HSE gives the (100) surface of MgTe (P42/mnm) (7.8 Å film) a VBM depth below vacuum of 6.43 eV. r²SCAN gives a neutral Nb-on-Hf antisite in HfZr3NbN5 (I4mm) (50-atom cell, from the pure elements) (remark: doubtful: the cells may differ in a second way, such as a distortion that only some of them made, so their differences needn't come from the stated change) a formation enthalpy of 1.36 eV. rVV10 predicts that a v$_\text{Se}^{0}$ center (site 3 of 3) in SrAg$_2$SiSSe$_3$ (P1) (32 atoms per supercell, pure elements as reference) (remark: doubtful: it includes the strain energy of another functional's geometry) has a formation enthalpy of 1.58 eV. r²SCAN gives a v$_\text{Cu}^{0}$ center (site 2 of 3) in Ag$_4$Cu$_3$ (I4mm) (35-atom simulation cell) an average outward relaxation of the first-neighbor shell around the defect of -0.020 Å and a maximum host-atom displacement Δr$_{max}$ of 0.096 Å. DFT-LDA gives the (110) surface of TiMoN (I41md) (7.4 Å film) a D(E) averaged from about 0.2 eV below to about 0.2 eV above E$_F$ of 0.886 states/eV per atom. optPBE-vdW predicts that a thin (11-20)-oriented layer of NiSnBi (around 8 Å in thickness, indices relative to the ordered structure's axes) (remark: doubtful) has a D(E) averaged from about 0.2 eV below to about 0.2 eV above E$_F$ of 0.473 states/eV per atom. HSE gives a neutral In vacancy in Ni6In2N (Fm-3m) (36-atom cell) (remark: doubtful: the average over energy may be far from the value at the Fermi level itself, and can even change the other way) a D(E) averaged from about 0.4 eV below to about 0.4 eV above E$_F$ of 0.383 states/eV per atom. GGA-PBEsol gives a thin (10-11)-oriented layer of Ta$_6$Al$_7$ (around 13 angstroms thick, outermost aluminum swapped out for gallium) a workfunction of 4.04 eV.